First-principles data

crystal & symmetry & functional & remark & mixing energy relative to HfAgZn2 and HfAuZn2 in the Fm-3m structure [meV atom⁻¹] \\
\hline
Zn6AuAg2Hf3 & No. 71 & DFT (LDA) & doubtful: it includes the strain energy of another functional's geometry & -1.035 \\